Crystal, Symmetry, System, Method, Remark, Result
rhombohedral PdAu2Zn2, R-3m, "(0001) surface plane, 9.5 Å thick", r2SCAN, doubtful, density of states within about 0.2 eV of the Fermi level 0.235 states/eV per atom
CaNi2P4, Fddd, "(010) surface, 11.5 Å film", r²SCAN+rVV10, -, density of states within about 0.2 eV of the Fermi level 0.407 states/eV per atom
Mg3Y4Bi, R-3m, -, WC, -, density of states within about 0.2 eV of the Fermi level 0.797 states/eV per atom
Y8RuCu2, -, "(110)-oriented film, ca. 10 Å thick, in the ordered crystal's own setting", PBEsol, -, density of states within about 0.2 eV of the Fermi level 1.215 states/eV per atom
rhombohedral CoNiSn4, R-3m, "(11-20) surface plane, 4.3 Å thick", LDA, -, density of states within about 0.2 eV of the Fermi level 0.803 states/eV per atom
tetragonal ScZr3Cu4, P4/mmm, "(110) surface plane, 4.5 Å thick", r²SCAN+SOC, -, density of states within about 0.2 eV of the Fermi level 1.066 states/eV per atom
tetragonal Sr2Pt2Pd2P3, I-4m2, "(100) surface plane, 8.3 Å thick", HSE06, -, density of states within about 0.2 eV of the Fermi level 0.309 states/eV per atom
trigonal BaSrZn2Sn2, P-3m1, "(11-20) surface plane, 6.9 Å thick", optB88-vdW, -, density of states within about 0.2 eV of the Fermi level 0.574 states/eV per atom
orthorhombic TiNiAl2, Cmcm, "(001) surface plane, 15.6 Å thick", LDA, -, density of states within about 0.2 eV of the Fermi level 0.772 states/eV per atom
cubic Ti3In, Fm-3m, -, PBEsol, -, density of states within about 0.2 eV of the Fermi level 1.364 states/eV per atom; mean Fermi velocity 1.896 10⁵ m/s; spin polarisation near the Fermi level -6.28 %; largest spin moment on one atom 0.975 μB
hexagonal CaYPd4Al2, P-6m2, "(11-20) surface plane, 10.8 Å thick", PBEsol, -, density of states within about 0.2 eV of the Fermi level 0.536 states/eV per atom
monoclinic ZrTaC, C2/m, "(110) surface plane, 9.1 Å thick", HSE06, -, density of states within about 0.2 eV of the Fermi level 0.482 states/eV per atom